First-principles data

With HSE06@PBE, we obtain for 4H-SiC (space group No. 186) a computed E_gap of 3.19 eV. Measurements on SiC (P63mc) find a band gap of 3.25 eV (4H, indirect).